When EtOH on the clean TaC(100) surface (molecular adsorption, coverage 0.78 nm⁻²) is calculated with vdW-DF2, the shortest O-Ta bond length between adsorbate and surface is 2.38 Å.
We ran PBE0-D3(BJ) on r2SCAN+rVV10 geometries on the reaction As-Se + HCl → As-Cl + H-Se of one molecule with one As-Se bond in a-As2Se3 (a single typical 2.41 Å bond between the attacked As (bound to 3 Se) and the leaving Se (bound to 2 As, bond angle 93°)) (remark: barely checked against measurements; a learned potential made the glass; probably about 0.2 eV too low, to judge by coupled cluster on molecules; the highest of 2 saddles) and found that its reaction barrier measured from the free molecule and the empty glass is 0.96 eV.